| Formula | Space group | Method | Remark | Mixing energy relative to HfGeSi2O8 and HfGeSn2O8 in the I-4m2 structure [meV per atom] |
|---|---|---|---|---|
| HfGeSnSiO8 | I-4m2 | r²SCAN | doubtful: the cell and its end members may not have kept one structure | -67.69 |